Calculated properties

Pb2GeSi3N8 (Pm, no. 6) / PET-OMat-S (machine-learned potential) / ΔEf -0.1 eV/atom
Hf2ZrSnO8 (Pmmm, no. 47) / SevenNet-0 (machine-learned potential) / bulk elastic modulus 188 GPa
NiBr2, Te-on-Br substitution in a sheet, substitution level 1/24 / DFT (r2SCAN) / ΔE_sub 2.2 eV
SiC (I-4m2, no. 119), neutral Si on the C site, (001) biaxial strain ε = -1.2%, 32-atom cell, Si-rich limit / DFT (r2SCAN) (remark: doubtful: it includes the strain energy of another functional's geometry) / ΔEf 3.9 eV
orthorhombic ZnSiN2, Al-on-Si substitution, substitution level 1/8 / DFT (PBE) / ΔE_sub 1.9 eV
Ni2AuInBi (11-20) surface (P3m1, no. 156), 4.4 Å thin film / DFT (PBEsol) / mean distance to the closest neighbouring atom 2.576 Å / height difference between the highest and lowest nuclei in the film 2.718 Å / separation of the closest pair of atoms 2.550 Å
Ga3Sn (010) surface (Cm, no. 8), 10.5 Å thin film / PBE+D3(BJ) / work function 4.0 eV
PbAl2S4 (Cccm, no. 66), neutral F interstitial defect, periodic cell with 28 atoms / DFT (PBEsol) / largest atomic shift in the host crystal 0.650 Å
HfMoN2 (P-6m2, no. 187), neutral vacant Mo site, pure-element reservoirs, 36-atom supercell / DFT (PBEsol) (remark: doubtful: it includes the strain energy of another functional's geometry) / ΔEf -0.2 eV
Hf2ZrTiO8 (I-42m, no. 121), neutral interstitial O, periodic cell with 24 atoms / DFT (PBEsol) / calculated widest band gap in the vicinity of the Fermi level 3.077 eV / calculated E_LUMO − E_HOMO 3.077 eV
B2CTe, sheet / DFT (PBEsol) (remark: doubtful) / N(E) within ~0.4 eV of EF 0.236 states/eV per atom
RuCoNiSi6 (Imm2, no. 44) / DFT (r2SCAN) / calculated energy band gap 0.0 eV
Li3PS4 (I-42m, no. 121), neutral vacant S site, pure-element reservoirs, 32-atom supercell / DFT (r2SCAN) / ΔEf 1.9 eV
AlB2N3 (Imm2), (100) surface, 4.1 Å film / HSEsol / electron affinity χ 4.0 eV
ordered AlSe0.5S0.5 (Pmn2_1, no. 31) / DFT (PBE) / calculated energy band gap 1.8 eV
Zn3STe2 (010) surface (Cm, no. 8), 12.6 Å thin film / DFT (PBEsol) / electron affinity χ 3.9 eV
Ba4Cl3F5 (Pm, no. 6) / RPBE+D3 (remark: doubtful: it includes the strain energy of another functional's geometry) / ΔEf -3.3 eV/atom
rutile MnF2 (P42/mnm), neutral Mn vacancy, 24-atom cell / revPBE (remark: doubtful: the moment doesn't fit the electron count, so bands are partly filled on this k-mesh) / net μ_spin per cell 3.905 μB / highest spin magnetic moment among all atomic sites 4.430 μB
WGeSi (110) surface (I4mm, no. 107), 4.6 Å thin film / SevenNet-0 (machine-learned potential) / surface energy σ 1.0 J m⁻²
MnCoB4 (Pmm2), Ga substituting for Co, 1 in 4 / DFT (PBE) / N(E) within ~0.4 eV of EF 0.381 states/eV per atom
InGaSSe (P-6m2, no. 187), P-on-S substitution, substitution level 1/8 / PBE0 / calculated widest band gap in the vicinity of the Fermi level 1.072 eV / calculated E_LUMO − E_HOMO 0.000 eV
HfMo2TiO8 (Pmmm) / PET-OMat-S (machine-learned potential) / maximum phonon frequency at Γ (simulation cell) 788.5 cm⁻¹
ordered Pb2Si0.5Ge0.5 (101) surface (P4/mmm, no. 123), 12.4 Å thin film / DFT (PBE) / work function 3.7 eV
phenacite-type Ge3N4 (0001) surface, 6.2 Å thin film / HSE06@PBE / electron affinity χ 4.7 eV